1. α-quartz silica (P3₂21), aluminum–fluorine complex (Al(Si)–F(O)), charge +1, spin 1/2, about C1 symmetry, nucleus: O with 1 Si at 1.65 Å and 1 Al at 1.72 Å, with the most spin: DD-PBE0 on HSE06 geometries (remark: HSE06, which gave the structure, may spread the hole too far) isotropic ¹⁷O hyperfine coupling a -50.4 MHz, axial ¹⁷O hyperfine coupling b (A∥ = a + 2b) -101 MHz, net spin on the atom (in its Voronoi cell) 0.631 electrons
2. theta-alumina, fluorine substitutional on oxygen, charge 0, spin 1/2, on the O site with 3 Al at a mean 1.79 Å, about Cs symmetry, nucleus: O with 3 Al at 1.76 to 1.87 Å, 3.05 Å from the atom with the most spin: r2SCAN on HSE06 geometries (remark: this charge is never the stable one; in a test radical the isotropic part was over 25% off the all-electron value) isotropic ¹⁷O hyperfine coupling a -32.3 MHz, axial ¹⁷O hyperfine coupling b (A∥ = a + 2b) -3.84 MHz
3. monoclinic hafnium oxide (P2₁/c), nitrogen substitutional on oxygen, charge +2, spin 1/2, on the O site with 3 Hf at a mean 2.08 Å, about C1 symmetry, nucleus: O with 1 N at 1.39 Å and 3 Hf at 2.26 to 2.28 Å, 1.39 Å from the atom with the most spin: r2SCAN on HSE06 geometries (remark: in a test radical the isotropic part was over 25% off the all-electron value) isotropic ¹⁷O hyperfine coupling a -23.5 MHz, axial ¹⁷O hyperfine coupling b (A∥ = a + 2b) -20.8 MHz